Crystal  Space group  Method  Remark  Mixing energy relative to Sr2IrCd2 and Sr2IrIn2 in the C2/m structure [meV/atom]
Sr4Ir2Cd3In  Cm  r²SCAN+SOC  doubtful: it includes the strain energy of another functional's geometry  -4.072